First-principles data

crystal & symmetry & method & result \\
\hline
SnInAg & P1 & r²SCAN & interband ε$_{2}$ at 0.5 eV 111; interband ε$_{2}$ at 0.75 eV 88; interband ε$_{2}$ at 1 eV 65; interband ε$_{2}$ at 1.25 eV 50; interband ε$_{2}$ at 1.5 eV 46; interband ε$_{2}$ at 2 eV 26 \\
Sc$_{2}$Cs$_{2}$Sb$_{2}$S & I4/mmm & r²SCAN+rVV10 & interband ε$_{2}$ at 3 eV 7.5; interband ε$_{2}$ at 5 eV 5.9 \\
Nb$_{2}$WMn & #123 & r²SCAN & interband ε$_{2}$ at 3 eV 20; interband ε$_{2}$ at 5 eV 17 \\
La3NiSn3Ge2 & P-62m & r²SCAN & interband ε$_{2}$ at 0.5 eV 90; interband ε$_{2}$ at 0.75 eV 44; interband ε$_{2}$ at 1 eV 27; interband ε$_{2}$ at 1.25 eV 25; interband ε$_{2}$ at 1.5 eV 30; interband ε$_{2}$ at 2 eV 25 \\